DFT results

When AlP:Si (F-43m, [Si] = 1.5×10²¹ cm⁻³, 6.25% of the P sublattice) (periodic charge-neutral doping, pristine r2SCAN lattice constants, SOC not included) is calculated with TASK on r²SCAN geometries (remark: not checked against measurements; its carriers are neither clearly free nor bound; the valence band edge is ill-defined), the average energy of the Si p states in the valence band relative to the VB edge is -0.06 eV, the bottom of the Si p level in the valence band (above the valence band edge) is -0.23 eV, the top of the Si p-like level in the VB relative to the VBM is 0.14 eV, the Si p-level occupancy in the valence band is 100 % and the share on Si of the Si p level in the valence band is 29 %.